Calculated properties

Task: estimate the GGA-PBEsol result for Ba2HFI2 in P-4m2, no. 115 (-0.8% axial strain in the [110] direction).
Answer: volume 27 Å³/atom

Q: What does GGA-PBEsol give for MoHfVC3 in P-3m1, no. 164 (remark: without LO-TO splitting)?
A: The highest zone-center phonon is 709 cm-1.